DFT results

Crystal & Space group & Case & Method & Surface formation energy [J m⁻²] \\
\hline
(101)-oriented rutile ruthenia surface & - & - & r²SCAN & 1.60 \\
(10-10)-oriented hexagonal LiCuTe surface & P6_3mc, hexagonal & - & r2SCAN+rVV10 & 0.59 \\
Mn2TiTcO6 & Pc & (010) surface & r2SCAN+U & 2.29 \\
(112)-oriented orthorhombic TaMnAl surface & Cmcm, orthorhombic & - & r²SCAN & 2.52 \\
(0001)-oriented trigonal Pt3AlO2 surface & P-3m1, trigonal & - & r²SCAN & 1.37 \\
(101)-oriented orthorhombic Mg2NbN3 surface & Cmcm, orthorhombic & - & r²SCAN & 1.59 \\
(001)-oriented orthorhombic zirconium(IV) fluoride surface & Cmme, orthorhombic & - & r2SCAN+rVV10 & 0.23 \\
(110)-oriented tetragonal Sr2ReO4 surface & P4/n, tetragonal & - & r²SCAN & 0.95 \\